Simulation summary

With the RPA on a reaction (on r2SCAN's orbitals), we obtain for the Mn-Rh-Ir compound Mn2RhIr [Cmmm, orthorhombic] (reaction: release_Mn) a ΔE_rxn for Mn(s) release (RPA) of 0.74 eV per Mn atom.